With r²SCAN+rVV10, we obtain for Cs2PuCl4 (I4/mmm) a nearest-neighbour Pu–Cl distance of 2.77 Å and a nearest-neighbour Cs–Cl distance of 3.38 Å. Calculations on P1 S4 Sc4 (#87) with DFT (r2SCAN) yield a nearest-neighbour Sc–P distance of 2.53 Å and a nearest-neighbour Sc–S distance of 2.58 Å. Calculations on Ag4 Ba1 Sn6 (#187) with DFT (r2SCAN) yield a nearest-neighbour Ag–Sn distance of 2.88 Å and a nearest-neighbour Ba–Sn distance of 3.67 Å. With DFT (r2SCAN), we obtain for Ag1 F6 Rb1 Ru1 (#149) a nearest-neighbour Ru–F distance of 1.93 Å, a nearest-neighbour Ag–F distance of 2.44 Å and a nearest-neighbour Rb–F distance of 2.82 Å. With DFT (r2SCAN), we obtain for Nb1 O3 Rb1 (#99) a nearest-neighbour Nb–O distance of 1.78 Å and a nearest-neighbour Rb–O distance of 2.90 Å. Calculations on skutterudite Sn₃Ir₂S₃ (#148) with DFT (r2SCAN) yield a nearest-neighbour Ir–S distance of 2.41 Å, a nearest-neighbour Sn–Ir distance of 2.55 Å and a nearest-neighbour Sn–S distance of 2.56 Å. With DFT (r2SCAN), we obtain for Fe1 Ga3 Ru4 (#139) a nearest-neighbour Fe–Ru distance of 2.58 Å and a nearest-neighbour Ru–Ga distance of 2.58 Å. Calculations on Bi1 Mg1 Pt5 (#123) with DFT (r2SCAN) yield a nearest-neighbour Mg–Pt distance of 2.78 Å, a distance between nearest platinum atoms of 2.78 Å and a nearest-neighbour Pt–Bi distance of 2.81 Å. With r²SCAN+rVV10, we obtain for As2 Sb1 Sn1 (#8) a nearest-neighbour Sb–As distance of 2.68 Å and a nearest-neighbour Sn–As distance of 2.71 Å. With DFT (r2SCAN), we obtain for Au5 Ca4 Sn3 (#8) a nearest-neighbour Au–Sn distance of 2.71 Å, a distance between nearest gold atoms of 2.77 Å and a nearest-neighbour Ca–Au distance of 3.10 Å. Calculations on Ce1 H2 I4 Y1 (#187) with r²SCAN+rVV10 yield a nearest-neighbour Ce–H distance of 2.35 Å, a nearest-neighbour Y–H distance of 2.35 Å, a nearest-neighbour Y–I distance of 3.14 Å and a nearest-neighbour Ce–I distance of 3.22 Å. With DFT (r2SCAN), we obtain for Ga2 Mg8 Pd1 (#12) a nearest-neighbour Mg–Pd distance of 2.68 Å and a nearest-neighbour Mg–Ga distance of 2.78 Å.